{"formula": "amorphous Ga-Zn mixed oxide with a molar Ga-to-Zn ratio of 1:2", "case": "O atom (bonded to 1 Ga and 3 Zn; 2.72 Å from the defect) at interstitial H (charge -1; as H on metal; nearest metals Zn at 1.7 Å, Zn at 1.7 Å, Zn at 2.6 Å, Ga at 2.7 Å and Zn at 2.7 Å)", "xc": "DFT (r2SCAN)", "remark": "such values missed their lab check; a learned potential made the glass; usually not the lowest form at this charge", "¹⁷O quadrupolar coupling constant C_Q [MHz]": 1.99, "quadrupole asymmetry parameter η": 0.66}
{"formula": "amorphous Ga-Zn mixed oxide with a molar Ga-to-Zn ratio of 2:1", "case": "O atom (bonded to 1 Ga and 3 Zn; 3.66 Å from the defect) at an O vacancy holding one H (charge -1; as H on metal; the missing O was bonded to 2 Ga and 2 Zn; nearest metals Ga at 1.8 Å, Zn at 2.1 Å, Zn at 2.1 Å, Ga at 2.4 Å and Ga at 3.3 Å)", "xc": "HSE06 on r2SCAN geometries", "remark": "such values missed their lab check; a learned potential made the glass; metals trap two of the electrons; includes a lasting rearrangement of the glass", "¹⁷O quadrupolar coupling constant C_Q [MHz]": -4.20}
{"formula": "amorphous In-Ga-Zn oxide (In:Ga:Zn = 3:2:1)", "case": "O atom (bonded to 2 In, 1 Ga and 1 Zn; 2.46 Å from the defect) at an O vacancy with two H 2.1 and 4.1 Å away (charge +2; as one H on metal and a hydroxyl; the missing O was bonded to 1 In and 2 Ga; the metals nearest to the vacant site are Ga at 2.4 Å, In at 2.5 Å, Ga at 2.6 Å, In at 3.2 Å and In at 3.3 Å)", "xc": "LAK on r2SCAN geometries", "remark": "such values missed their lab check; a learned potential made the glass", "¹⁷O quadrupolar coupling constant C_Q [MHz]": -3.58}
{"formula": "amorphous In-Ga oxide (In:Ga = 1:2)", "case": "O atom (bonded to 1 In and 2 Ga; 3.21 Å from the defect) at interstitial H (charge +1; as a hydroxyl; nearest metals Ga at 2.4 Å, Ga at 2.4 Å, Ga at 3.0 Å, Ga at 3.1 Å and In at 3.4 Å)", "xc": "LAK on r2SCAN geometries", "remark": "such values missed their lab check; a learned potential made the glass", "¹⁷O quadrupolar coupling constant C_Q [MHz]": 4.16}
{"formula": "amorphous In-Ga-Zn oxide (In:Ga:Zn = 1:3:6)", "case": "O atom (bonded to 2 Ga and 1 Zn; to 1 In, 2 Ga and 1 Zn without the defect; 3.20 Å from the defect) at an O vacancy with one H 2.4 Å away (charge -1; as H on metal; the missing O was bonded to 2 In, 1 Ga and 1 Zn; the metals nearest to the vacant site are In at 1.7 Å, Ga at 1.9 Å, Zn at 2.3 Å, In at 2.6 Å and Zn at 3.4 Å)", "xc": "DFT (r2SCAN)", "remark": "such values missed their lab check; a learned potential made the glass; it may ionize in a larger cell; metals trap two of the electrons, and in HSE06 such forms are almost never as stable as charge +1", "¹⁷O quadrupolar coupling constant C_Q [MHz]": 4.48, "quadrupole asymmetry parameter η": 0.22}
{"formula": "Ga2O3 (amorphous)", "case": "O atom (bonded to 3 Ga at 1.85 to 1.95 Å) (the 2nd highest in coupling of 3 such), sample 6, generated by quenching, no defect introduced", "xc": "LAK on r2SCAN geometries", "remark": "such values missed their lab check; a learned potential made the glass", "¹⁷O quadrupolar coupling constant C_Q [MHz]": 5.29}
{"formula": "amorphous In-Ga mixed oxide with a molar In-to-Ga ratio of 2:1", "case": "O atom (bonded to 2 In and 1 Ga at 1.87 to 2.08 Å), sample 4, generated by quenching, no defect introduced", "xc": "LAK on r2SCAN geometries", "remark": "such values missed their lab check; a learned potential made the glass", "¹⁷O quadrupolar coupling constant C_Q [MHz]": 4.55}
{"formula": "amorphous In-Zn mixed oxide with a molar In-to-Zn ratio of 2:1", "case": "O atom (bonded to 3 In and 1 Zn; 3.62 Å from the defect) at an O vacancy with one H 3.1 Å away (charge -1; as H on metal; the missing O was bonded to 3 In; the metals nearest to the vacant site are In at 1.5 Å, In at 2.1 Å, In at 2.4 Å, Zn at 2.4 Å and In at 3.6 Å)", "xc": "LAK on r2SCAN geometries", "remark": "such values missed their lab check; a learned potential made the glass; it may ionize in a larger cell; metals trap two of the electrons, and in HSE06 such forms are almost never as stable as charge +1; includes a lasting rearrangement of the glass", "¹⁷O quadrupolar coupling constant C_Q [MHz]": 2.72}